With r2SCAN, we obtain for interstitial Be diffusion in MgO (path: the lowest for long-range travel, charge +2) (remark: not checked against measurements) an energy barrier to migration with the cell volume changed hydrostatically by -1.5% of 2.355 eV, an energy barrier to migration with the cell volume changed hydrostatically by +1.5% of 2.204 eV, a migration energy at -2% biaxial strain in the (001) plane for the most favorable orientation of 2.214 eV, a migration energy at +2% biaxial strain in the (001) plane for the most favorable orientation of 1.809 eV, a migration energy at -1% strain under uniaxial stress along [110], most favorable orientation of 2.268 eV and a migration energy at +1% strain under uniaxial stress along [110], most favorable orientation of 2.090 eV.

Calculations on Au migration by the vacancy mechanism in Pt (space group Fm-3m) (path: the lowest for long-range travel, on Pt's site, paired with a vacancy of Pt) with PBEsol (remark: a rival form or path lies close; this method missed its lab check) yield an energy barrier to migration with the cell volume changed hydrostatically by -1.5% of 1.425 eV, an energy barrier to migration with the cell volume changed hydrostatically by +1.5% of 1.291 eV, a migration energy at -2% biaxial strain in the (111) plane for the most favorable orientation of 1.331 eV, a migration energy at +2% biaxial strain in the (111) plane for the most favorable orientation of 1.246 eV, a migration energy at -1% strain under uniaxial stress along [100], most favorable orientation of 1.305 eV and a migration energy at +1% strain under uniaxial stress along [100], most favorable orientation of 1.257 eV.

With r2SCAN, we obtain for interstitial Ti diffusion in rutile GeO₂ (space group P4₂/mnm) (path: the lowest for long-range travel along one line, charge +2) (remark: a rival form or path lies close; a doubtful electronic state; not checked against measurements) an energy barrier to migration with the cell volume changed hydrostatically by -1.5% of 1.839 eV, an energy barrier to migration with the cell volume changed hydrostatically by +1.5% of 2.020 eV, a diffusion barrier at -2% equibiaxial strain in the (001) plane of 1.862 eV, a migration energy at -1% strain under uniaxial stress along [100], most favorable orientation of 1.891 eV and a migration energy at +1% strain under uniaxial stress along [100], most favorable orientation of 1.884 eV.